r²SCAN+SOC gives Y6P3TeSe2 (P-1) a density of states within about 0.4 eV of the Fermi level of 0.321 states/eV per atom.
HSE06 predicts that the Cd_{Zn} defect (6-fold site) in NiZn2O4 (Imma) (1 out of 8) has a net spin moment of the cell of 0.002 μB and a largest spin moment on one atom of 0.041 μB.
r2SCAN predicts that a (100) film of WIr3 (about 9 Å thick ({0001} on the underlying hexagonal axes)) has a density of states within about 0.2 eV of the Fermi level of 0.710 states/eV per atom.
r2SCAN gives the (1 0 1) face of BaSr2Sc2O6 (I4/mmm) (4.0 Å slab) a surface energy of 0.78 J/m².
PBEsol+DMFT gives the (1 1 0) face of CrRu5Al4 (P4/mmm) (6.3 Å slab) a largest lasting moment of a d shell in the paramagnet of 2.767 μB and a largest instantaneous moment of a d shell of 3.237 μB.
PBEsol predicts that the (0 1 0) face of Na2Li2NpO5 (Cm) (6.7 Å slab) has an electron affinity of 2.44 eV.
r²SCAN+SOC gives a neutral Sb vacancy in a sheet of Cu2Sb2Se5 (36-atom cell, from the pure elements) (remark: doubtful: it includes the strain energy of another functional's geometry) a defect formation energy of 1.09 eV.
r²SCAN+rVV10 gives the Al_{Co}^× defect in CoGa4Al (I4/mcm) (24-atom supercell) a density of states within about 0.4 eV of the Fermi level of 0.265 states/eV per atom.